Compound & Space group & Case & Functional & Substitution energy [eV] \\
\hline
Ca$_{3}$VN$_{3}$ & Cmcm, no. 63 & Cd substitutional on vanadium, substituted fraction x = 1/4 & HSE06 & 5.09 \\
MgTiZn6 & P4/mmm & Ca substituting for Mg, 1 in 4 & MACE-MPA-0 (machine-learned potential) & 0.16 \\